Calculated properties

crystal  symmetry  case  method  remark  result
alpha-AlF₃(112̄0)  -  top Al atom (originally bonded to 5 F) carrying 2 PMe3, 1.39 nm² cell  r2SCAN+rVV10  a state may be metastable  Bader charge of the Al atom 2.56 e; total Bader charge of the ligands 0.24 e; outward displacement of the Al atom 0.37 Å; length of the Al atom's shortest bond to the surface 1.77 Å; number of the Al atom's remaining bonds to the surface 4
polar orthorhombic (Pca21) Hf0.5Zr0.5O2 with Zn on 3.12% of the cation sites and compensating vacancies on 1.56% of the O sites  -  (111) film at +2% biaxial strain, one quasi-random Zr16Hf15ZnO63 cell, uniform polarization reversal with oxygen crossing the cation planes, through Pbcm  HSE06 on r2SCAN+rVV10 geometries  not checked against measurements  switching barrier 179.7 meV per formula unit
monoclinic HfO2  P21/c  Sr on Hf's site next to interstitial Li, net spin 0 μB at charge +1 and 1 μB at charge 0  HISS  one charge is never the lowest (negative U); such values missed their lab check  vertical emission energy if radiative (electron capture at charge +1) 0.11 eV
silicon vacancy close to the Si(001)/Si₂N₂O interface  -  9.0 Å into the Si from interface 2, at a site bonded to 4 Si  HSE06  one site in one model; one charge is only metastable; a nearby site is lower; a lower state of another sort isn't counted; this method missed its lab check  transition level above valence band of Si (+2/+1) -0.04 eV; transition level below conduction band of Si (+2/+1) 1.17 eV; transition level above valence band of amorphous Si2N2O (+2/+1) 1.77 eV; transition level below conduction band of amorphous Si2N2O (+2/+1) 3.24 eV
interstitial H in amorphous In-Mg oxide (In:Mg = 5:1)  -  mean over samples  r²SCAN  a learned potential made the glass; not checked against measurements; the RPA puts such levels lower in energy  transition level below conduction band (+1/-1, between each charge's most stable site, counting only the hydride at -1) -1.37 eV
α-cristobalite SiO2(101) with 4.9 single silanols per nm²  -  surface O atom (bonded to H and Si, and to Co of the adsorbate; donating an H bond to O; 0.3 Å below the adsorbate-free surface's top heavy atom) beside the adsorbed product of the step Co(CO)3(NO) → Co(CO)2(NO)* + CO, coverage 0.61 per nm²  r2SCAN on r2SCAN+rVV10 geometries  the product may have lower forms  Bader charge of O (ground state) -1.47 e; Bader charge of O (with the core hole, counting its charge) -0.90 e
Rh(111) (clean surface)  -  ordered monolayer of the carboxylic acid C12H25NO2 (R-COOH → RCOO* + ½ H2, R = 11-aminoundecyl), 4.6 molecules per nm², 2 per cell  optB88-vdW on rev-vdW-DF2 geometries  not checked against measurements; noisy by about 0.05 eV  work function of the uncoated surface 5.47 eV
4H-SiC  -  complex of Mg on the Si site and a C-site vacancy (Mg(Si)–V(C)), in its lowest form at each charge  HSE06  not checked against measurements  lowest principal value of the elastic dipole (positive if it expands the crystal) (charge +1, Fermi level at the valence band top) 2.0 eV; middle principal value of the elastic dipole (positive if it expands the crystal) (charge +1, Fermi level at the valence band top) 6.6 eV; highest principal value of the elastic dipole (positive if it expands the crystal) (charge +1, Fermi level at the valence band top) 9.4 eV
In dangling-bond defect (two In–As back bonds, one In–O) in the interfacial region of Al₂O₃ on In-terminated InAs(001)  -  0.7 Å into the InAs from interface 2, the lower cation-terminated (001) face of InAs against Al2O3, total charge 0, reaction: In• + H2O → In-OH + H  HSE06  one path at one site in one model; the released atom ends up bonded, not free; an end point may not be fully relaxed; the products have a lower arrangement; not checked against measurements  reverse barrier 0.08 eV
hydrogen interstitial close to the amorphous Al₂O₃/amorphous Si₃N₄ interface  -  2.3 Å into the amorphous Si3N4 from interface 2, bonded to 1 N at charge +1, bonded to 1 Al + 1 Si at charge -1  HSE06  one site in one model; a metastable level; the H stays a proton, with its electrons on the stack's own atoms; this method missed its lab check; includes rebonding  vertical level above valence band of amorphous Si3N4 (charge 0 to +1) 1.23 eV; relaxation energy after the vertical transition (charge 0 to +1) 2.50 eV; mass-weighted displacement ΔQ between the charge states (+1/0) 3.8 amu^½ Å
alpha-Al₂O₃  -  complex of Ge on the Al site and N on the O site (Ge(Al)–N(O)), charge -1, spin 1/2, about C1 symmetry  DD-PBE0 on HSE06 geometries  this charge is never the stable one  net spin on all the Al atoms 0.02 electrons; net spin on all the Ge atoms 0.43 electrons; net spin on all the N atoms 0.10 electrons; net spin on all the O atoms 0.45 electrons
W-for-Si substitution at the Si-terminated CoSi₂(111)/N-terminated TaN(0001) (WC-type) CSL interface  -  substituting on the most compressed Si site, one solute atom per 0.86 nm², matched at 7:12 surface cells, rotated by 10.9°, TaN strained by -2.2% and -2.2%  r²SCAN  not checked against measurements; an idealized interface, with no sites tried inside the TaN; a lower structure may exist; the clean interface may be only metastable  segregation energy from a substitutional site in bulk CoSi2 (negative if bound) -0.84 eV
β-PbF₂(111) surface  -  reaction PbBr* + F* → Pb vacancy + PbFBr(g) at a top Pb atom (originally bonded to 7 F), 1.35 nm² cell  ωB97M-V//r2SCAN+rVV10  not checked against measurements; may include a rearrangement of the surface; the vacancy's form may be peculiar to r2SCAN+rVV10  desorption energy of the etch product 2.94 eV
cubic ZnTe  -  Pd interstitial defect (Pdᵢ), with the pure elements as reservoirs  rev-vdW-DF2 with HSE06 band edges  a lower state may be missing; not checked against measurements  formation energy with Fermi level in mid gap 0.89 eV; most stable charge with Fermi level in mid gap 0.00 e
hexafluoroacetylacetone (enol) adsorbed on bare TiN(111), ending in Ti  -  coverage 1.08 per nm², intact  r2SCAN+rVV10  the slab's magnetism is unchecked; the slab's magnetism is probably much exaggerated; at best metastable, as a reacted form is lower in r2SCAN+rVV10  net Bader charge on the adsorbate -2.38 e; work function change on adsorption -0.17 eV; magnitude of the adsorbate's Hirshfeld spin moment 0.14 μB
uncovered Ru(0001) substrate  -  one impact of a neutral 50 eV Ar atom, incident along the normal, on a line that passes 0.77 Å from Ru at the top and 1.30 Å from Ru 2.0 Å below the top, slab at 0 K  PBEsol on r2SCAN geometries  not checked against measurements; one trajectory, not a mean  lasting energy change (of the relaxed slab and whatever left it, at rest, over the untouched slab and the free projectile) 4.18 eV
adlayer of TiCp on Si/Ti-terminated Ti5Si3(0001)  -  1.44 nm² cell  optB88-vdW//rev-vdW-DF2  not checked against measurements; the program warned about an electronic state  mean formation energy per adsorbate (0.7 per nm², against Ti(s), CH4(g) and H2(g)) 3.20 eV; mean formation energy per adsorbate (1.4 per nm², against Ti(s), CH4(g) and H2(g)) 3.23 eV; mean formation energy per adsorbate (2.8 per nm², against Ti(s), CH4(g) and H2(g)) 3.29 eV
Ga-Zn-O in the amorphous phase (Ga:Zn at. ratio 5:1)  -  O atom (of a hydroxyl; neighbours Ga at 2.06 Å (which has 6 O), Zn at 2.07 Å (4 O), Ga at 2.25 Å (5 O); H at 0.971 Å; 0.97 Å from the defect) at interstitial H (charge +1; as a hydroxyl; nearest metals Ga at 2.3 Å, Zn at 2.3 Å, Ga at 2.6 Å, Ga at 2.7 Å and Ga at 2.8 Å)  LAK with a full core hole on r2SCAN geometries  such values missed their lab check; a learned potential made the glass; includes a lasting rearrangement of the glass  shift of the onset of the O K-edge absorption (relative to the same atom without the defect) 0.99 eV; shift of the centroid of the O K-edge absorption (relative to the same atom without the defect) 0.73 eV
H-terminated Si(110) (apart from the reaction site)  -  band of the rock of CH3 bonded to Si (2 modes per cell) at the reacting site after the step SiH3CH3(g) → SiH3* + CH3* (at two bonded surface atoms (bare Si and bare Si)), 1.3 nm² cell  r2SCAN+rVV10  the product may have lower forms  harmonic wavenumber of the band's lowest mode 774 cm-1; harmonic wavenumber of the band's highest mode 780 cm-1
amorphous ZnSnO₃ network  -  reaction Zn-O + H2 → Zn-H + H-O of one molecule with one Zn-O bond, at one 2.06 Å bond picked as typical, with the attacked Zn bonded to 5 O, and the leaving O to 2 Sn and 2 Zn at angles of 104°, 109° and 110° to the bond  r2SCAN on r2SCAN+rVV10 geometries  barely checked against measurements; a learned potential made the glass; probably about 0.2 eV too low, to judge by coupled cluster on molecules; the search is unsure in glasses with a metal; reducing the cations instead may be far more favourable; the attacked bond doesn't fully break; a higher saddle may lie on the way  transition-state energy (relative to the free gas and the empty glass) 1.75 eV; activation barrier (from the molecule's lowest state beside the bond) 0.84 eV
P substituting for Sc at the coincidence interface of Al3Sc(111) with Ta-terminated WC-type TaN(0001)  -  one solute atom per 0.87 nm², matched at 1:4 surface cells, rotated by 0°, TaN strained by -1.6% and -1.6%  r²SCAN  this method missed its lab check; an idealized interface, with no sites tried inside the TaN; the host has moments that may be an artifact; the conductor would break within itself first  Rice-Wang change in the work of separation per solute atom (negative if embrittling) (solute on the Al3Sc fracture surface) 0.15 eV; change in the work of separation per area (solute on the Al3Sc fracture surface) 0.03 J/m²
gaseous Te(OMe)2  -  name: dimethoxotellurium  binary-encounter-Bethe (BEB) theory on Hartree-Fock orbitals with an ωB97M-V threshold  this method missed its lab check  peak total electron-impact ionization cross section 13.0 Å²
SiH₂Cl₂ adsorbate on a clean IrO₂(110) substrate  -  coverage 0.83 per nm², intact  r2SCAN+rVV10  this method missed its lab check; the thin slab distorts; at best metastable, as a reacted form is lower in r2SCAN+rVV10  adsorption energy (negative if bound) -2.05 eV
monoclinic ZrO₂  -  C on the O site (C(O)), on the O site with 4 Zr neighbours at a mean 2.21 Å, net spin 1 μB at charge -1 and 0 μB at charge -2  r²SCAN  one charge is never the lowest (negative U); such values missed their lab check  relaxation energy (charge -1, from the geometry of charge -2) 0.85 eV; Huang Rhys factor (charge -1, from the geometry of charge -2) 19; effective phonon energy (charge -1, along the -1/-2 configuration coordinate) 38 meV; relaxation energy (charge -2, from the geometry of charge -1) 0.87 eV; Huang Rhys factor (charge -2, from the geometry of charge -1) 18; effective phonon energy (charge -2, along the -1/-2 configuration coordinate) 39 meV
VC  Fm3̄m, No. 225  O at a vacancy trap on the V sublattice, O next to 5 V, host C displaced off the lattice sites  PBEsol on rescaled r2SCAN geometries  not checked against measurements; run without spin, though r2SCAN would give the crystal moments; the lone vacancy reconstructs, with host C displaced off the lattice sites  binding energy of interstitial O to the vacancy (positive if they attract, without zero-point energy) 3.54 eV; binding energy of interstitial O to the vacancy (positive if they attract, with zero-point energy from r2SCAN) 3.53 eV
gaseous In(OH)  -  name: hydroxoindium  binary-encounter-Bethe (BEB) theory on G0W0 levels//ωB97X-D3(BJ)  not checked against measurements  electron-impact ionization rate coefficient (Maxwellian electrons, kT = 2 eV) 2.9e-16 m³/s; electron-impact ionization rate coefficient (Maxwellian electrons, kT = 3 eV) 2e-15 m³/s; electron-impact ionization rate coefficient (Maxwellian electrons, kT = 5 eV) 1.1e-14 m³/s; electron-impact ionization rate coefficient (Maxwellian electrons, kT = 10 eV) 4.9e-14 m³/s
wurtzite AlN  -  complex of Zn on the Al site and a H interstitial defect (Zn(Al)–Hᵢ), charge -1, spin 1/2, about Cs symmetry, nucleus: Al with 4 N at 1.87 to 1.90 Å, 4.0 Å from the atom with the most spin  HSE06  this charge is never the stable one  quadrupole coupling eQVzz/h of ²⁷Al 1.95 MHz; field-gradient asymmetry η 0.49; net spin on the atom (in its Voronoi cell) 0.010 electrons; net s spin on the atom (in its PAW sphere) 0.003 electrons; net p spin on the atom (in its PAW sphere) 0.005 electrons; net d spin on the atom (in its PAW sphere) 0.001 electrons
the gas-phase ligand exchange Ir(hfac)(CO)2 + AlCl3 → IrCl(CO)2 + Al(hfac)Cl2  -  hfac: hexafluoroacetylacetonate  PBE0-D3(BJ)//ωB97X-D3(BJ)  not checked against measurements  transition-state enthalpy at 298 K (relative to the separated reactants, singlet path, step 1 of 2) -46.3 kJ/mol
amorphous InGaZnO4  -  O atom (bonded to 1 In, 1 Ga and 2 Zn; 3.17 Å from the defect) at an O vacancy with one H 4.0 Å away (charge -1; as H on metal; the missing O was bonded to 1 In, 1 Ga and 1 Zn; the metals nearest to the vacant site are Ga at 1.4 Å, In at 1.7 Å, Zn at 2.2 Å, Zn at 3.3 Å and In at 3.5 Å)  r²SCAN  such values missed their lab check; a learned potential made the glass; metals trap two of the electrons, and in HSE06 such forms are almost never as stable as charge +1  quadrupole coupling C_Q of ¹⁷O 3.29 MHz; field-gradient asymmetry η 0.56
amorphous InGaZnO_x (In/Ga/Zn molar ratio 2/3/1)  -  O atom (of a hydroxyl; neighbours Ga at 1.91 Å (which has 4 O), In at 2.29 Å (6 O), In at 2.52 Å (4 O); H at 0.997 Å; 1.0 Å from the defect) at interstitial H (charge -1; as a hydroxyl; nearest metals Ga at 2.3 Å, Ga at 2.3 Å, Ga at 2.7 Å, In at 2.8 Å and In at 2.9 Å)  r²SCAN  such values missed their lab check; a learned potential made the glass; metals trap two of the electrons, and in HSE06 such forms are almost never as stable as charge +1; the sign means little, as η is near 1  quadrupole coupling C_Q of ¹⁷O -4.73 MHz; field-gradient asymmetry η 0.96
pre-reaction complex of the gas-phase insertion Pt(CH₃)₂(CO)₂ + SiHCl → Pt(SiHClCH₃)(CH₃)(CO)₂  -  singlet  PBE0-D3(BJ)//ωB97X-D3(BJ)  not checked against measurements  enthalpy at 298 K relative to the separated reactants -78.6 kJ/mol
reaction MoH2(Cp)* → MoH(Cp)* + H* on Mo/Si-terminated tetragonal MoSi2(110)  -  -  harmonic transition-state theory on rev-vdW-DF2  this method missed its lab check on barriers  log10 of the forward rate constant in s⁻¹ (200 °C) 9.6; log10 of the forward rate constant in s⁻¹ (300 °C) 10.2; log10 of the forward rate constant in s⁻¹ (400 °C) 10.7; log10 of the backward rate constant in s⁻¹ (300 °C, per site at unit coverages) 8.2